Calculated properties

When WSe<sub>2</sub> in Pmn2<sub>1</sub>, #31 (under an applied pressure of 8 GPa) is calculated with OFR2, the electronic density of states near the Fermi level (within about 0.4 eV) is 0.270 states/eV per atom.
When Re<sub>3</sub>Pt<sub>12</sub>Cu in P4/mmm, #123 is calculated with r2SCAN+rVV10, the electronic density of states near the Fermi level (within about 0.4 eV) is 1.088 states/eV per atom.
When NbAu<sub>6</sub>Ni in P4/mmm, #123 is calculated with vdW-DF2, the electronic density of states near the Fermi level (within about 0.4 eV) is 1.454 states/eV per atom.
When V<sub>3</sub>MoC<sub>4</sub> in I4/mmm, #139 is calculated with HISS, the electronic density of states near the Fermi level (within about 0.4 eV) is 0.412 states/eV per atom.
We ran WC on Au2ZnGa3 in Pn-3m (remark: doubtful) and found that its electronic density of states near the Fermi level (within about 0.4 eV) is 0.348 states/eV per atom.
When ordered VS<sub>0.8</sub>Se<sub>1.2</sub> in P3m1, #156 is calculated with r2SCAN+D3(BJ), the electronic density of states near the Fermi level (within about 0.4 eV) is 0.632 states/eV per atom.
When GeGa<sub>4</sub>Se<sub>7</sub> in P-3m1, #164 is calculated with r2SCAN+rVV10, the electronic density of states near the Fermi level (within about 0.4 eV) is 0.172 states/eV per atom.
We ran LAK on Ca<sub>8</sub>Ni<sub>3</sub>Pt in Pm, #6 (uniaxially strained by -2.4% along [001]) and found that its electronic density of states near the Fermi level (within about 0.4 eV) is 0.692 states/eV per atom.